MgNi5Al2 (space group I4/mmm) / PET-OMat-S (machine-learned potential) / bulk modulus 145 GPa
rhombohedral Ag$_4$Pt (space group R$\bar{3}$m) / MACE-MPA-0 (machine-learned potential) / bulk modulus 109 GPa
rock-salt mercury sulfide (space group Fm$\bar{3}$m) / DFT-PBEsol / bulk modulus 82 GPa; vs measured: HgS (cinnabar, P3121): bulk modulus = 19.4 GPa (diamond-anvil powder XRD)
KB2BiO6 (space group R-3) / DFT-r2SCAN / bulk modulus 57 GPa
cubic VCu (space group Pm$\bar{3}$m) / HSE12 (remark: doubtful: the cell is unstable against strain in DFT) / bulk modulus 171 GPa
ScRh (space group P4/mmm) / DFT-r2SCAN / bulk modulus 150 GPa
Zr4N4BrClI2 (space group Ama2) / PET-OMat-S+D3(BJ) (machine-learned potential) / bulk modulus 37 GPa
K3SeF (space group Pm-3m), on the lattice of K3TeF / PET-OMat-S (machine-learned potential) / bulk modulus 15 GPa
tetragonal Sc$_2$OsNi (space group P4/mmm) / DFT-PBEsol / bulk modulus 144 GPa
trigonal ordered Pb$_2$MgSe$_{2.5}$Te$_{0.5}$ (space group P$\bar{3}$m1), lattice fixed to that of Pb$_4$Cd$_2$Se$_5$Te / DFT-r2SCAN / bulk modulus 48 GPa
hexagonal MgAl$_2$B$_6$ (space group P6/mmm) / DFT-PBEsol / bulk modulus 182 GPa
orthorhombic GaB$_2$As$_2$Sb (space group Imm2) / PET-OMat-S (machine-learned potential) / bulk modulus 85 GPa
hexagonal Mo$_2$GaC (space group P$\bar{6}$m2) / MACE-MPA-0 (machine-learned potential) / bulk modulus 210 GPa
tetragonal MgZrAu (space group P4/nmm) / DFT-HSE06 / bulk modulus 74 GPa
monoclinic C$_{20}$H$_{12}$F$_2$N$_4$O$_4$ (space group Cc) / SevenNet-l3i5+D3(BJ) (machine-learned potential) / bulk modulus 13 GPa
orthorhombic NiAu$_4$Cu$_3$ (space group Pmmm) / DFT-PBEsol / bulk modulus 177 GPa